r²SCAN gives In3CuAgAu(110) in C2/m, no. 12 (4.7 Å film) a mean distance to the closest neighbouring atom of 2.703 Å, a film thickness (nucleus to nucleus) of 3.227 Å and a minimum distance between any two atoms of 2.479 Å.
rVV10+SOC predicts that GaBa in I4/mmm, no. 139 (remark: doubtful: it includes the strain energy of another functional's geometry) has a ΔE_f of -0.40 eV atom⁻¹.
r²SCAN predicts that BiLiSrTe3 in P21/m, no. 11 has a calculated band gap E_g of 1.46 eV.
r²SCAN predicts that Pb8SSe3Te4 in R-3m, no. 166 has a length of lattice vector a of 8.953 Å and a unit-cell parameter c of 21.91 Å.
optB86b-vdW gives Mn3TeO8 in C2/m, no. 12 (remark: not the ground state; doubtful: the cell may not be fully relaxed) a highest spin magnetic moment among all atomic sites of 3.295 Bohr magnetons.
HSE06 gives a neutral Mg vacancy in MgLaNi2Ga2 in P-3m1 (24-atom cell) a density of states within about 0.4 eV of the Fermi energy of 0.499 states/eV per atom.
PBEsol predicts that Zn2HgTe3 in C2, no. 5 has a calculated widest band gap in the vicinity of the Fermi level of 0.350 eV and a calculated energy separation between the highest filled and lowest empty states of 0.350 eV.
PBEsol gives Sn4PtNiFe2Nb4 in I-4, no. 82 a conduction-band effective mass of 0.81 m_0.
HSE03 gives Ni2Si (dinickel silicide) in P-62m, no. 189 a calculated band gap E_g of 0.00 eV. As measured, Ni2Si (Pnma) has a band gap of 0 eV (metallic, no gap).
r²SCAN gives Cu5Co3 in P2/m, no. 10 a magnetic moment per atom of 0.66 μ_B/atom.
PET-OMAD-S (machine-learned potential) gives a neutral tantalum vacancy defect (site 3 of 3) in VTiTa3C5 in I4mm, no. 107 (50-atom cell, from the pure elements) a ΔE_f of 4.79 eV.
PET-OMat-S (machine-learned potential) predicts that a neutral strontium vacancy defect in Ni2SrSb2 in P4/nmm, no. 129 (30-atom cell, from the pure elements) has a ΔE_f of 3.19 eV.
AM05 predicts that a substitutional palladium impurity at the titanium site in NiAs-type titanium monoselenide in P63/mmc, no. 194 (1 in 18) has a density of states within about 0.4 eV of the Fermi energy of 0.762 states/eV per atom.
r²SCAN predicts that a substitutional lead impurity at the silicon site (site 4 of 4) in Sn3Si4Ge7 in Imm2, no. 44 (1 in 8) has a length of lattice vector a of 4.123 Å, a unit-cell parameter b of 4.126 Å, a unit-cell parameter c of 41.05 Å, an average distance from the dopant site to its 4 nearest neighbors of 2.675 Å and an atomic volume change ΔΩ/Ω_0 of 2.744 %.
r²SCAN predicts that AlFe4VSi2(11-20) in R-3m, no. 166 (9.8 Å film) has a surface energy of 2.88 J m-2.
r²SCAN gives a neutral Cu vacancy (next to 9 Cu, 2 La and 1 Ni) in LaNiCu11 in P-1 (26-atom cell) a density of states within about 0.4 eV of the Fermi energy of 0.381 states/eV per atom.
r2SCAN+D3(BJ) predicts that Al4GaInSe6 in Cm, no. 8 has an energy of mixing ΔE_mix (reference states: GaAl2Se3 and InAl2Se3, both in space group C2/m) of 3.794 meV/atom.
vdW-DF-cx predicts that MnBa2O4(100) in I4/mmm, no. 139 (9.8 Å film) (remark: not the ground state) has a density of states within about 0.2 eV of the Fermi energy of 0.332 states/eV per atom, a near-E_F spin polarization of 98.09 % and a highest spin magnetic moment among all atomic sites of 2.815 Bohr magnetons.
r²SCAN predicts that a neutral Li interstitial in TaW2MoSe8 in P-6m2 (36-atom cell, from the pure elements) (remark: doubtful: it includes the strain energy of another functional's geometry) has a ΔE_f of -0.50 eV.
r2SCAN+rVV10 predicts that Ba3RuPd4Au4 in P2 has a ΔE_f of -0.42 eV atom⁻¹.
PET-OMat-S (machine-learned potential) predicts that Zr3Hf3B3N2 in Cm, no. 8 has a ΔE_f of -1.00 eV atom⁻¹.
HSE12 predicts that ZnCu2SiO4 in C2/m, no. 12 has a calculated band gap E_g of 3.08 eV.
r²SCAN gives L12 uranium trialuminide(111) (4.9 Å film) (remark: not the ground state) a surface energy of 1.53 J m-2.
HSE06 gives Al3GaP2As2 in Amm2, no. 38 a volume of 21.6 Å^3/atom.
HSE06 gives a neutral oxygen vacancy defect (site 5 of 5) in MnZnSiO5 in P-1, no. 2 (32-atom cell) (remark: not the ground state) a calculated energy separation between the highest filled and lowest empty states of 2.219 eV, a total spin moment per cell of 14 Bohr magnetons and a highest spin magnetic moment among all atomic sites of 3.432 Bohr magnetons.
PBEsol predicts that CaAl2Si2-type Mg2BaAs2 has a volume of 26.4 Å^3/atom.
PBEsol predicts that the (110) surface plane of K2PdF4 (potassium tetrafluoropalladate(II)) in C2/m, no. 12 (15.0 Å film) has an electron affinity (EA) of 2.72 eV.
r2SCAN+rVV10 gives ThCs2Cl6(111) in Fm-3m, no. 225 (18.5 Å film) a surface energy of 0.13 J m-2.
HSE06 gives a substitutional bismuth impurity at the germanium site (site 2 of 4) in SnGe2Se2Te in P3m1, no. 156 (1 in 12) a calculated widest band gap in the vicinity of the Fermi level of 0.338 eV and a calculated energy separation between the highest filled and lowest empty states of 0.000 eV.
HSE06 gives the (001) surface of InI2 in Pnna (16.6 Å film) a surface energy of 0.02 J m-2.
r²SCAN predicts that the (010) surface plane of ZrGeO4 (zirconium germanate) in P21/c, no. 14 (7.0 Å film) has a surface energy of 1.25 J m-2.
PET-OMat-S (machine-learned potential) gives Mn3C2 in R-3c, no. 167 (remark: without LO-TO splitting) a highest Γ-point phonon frequency of 651 cm⁻¹.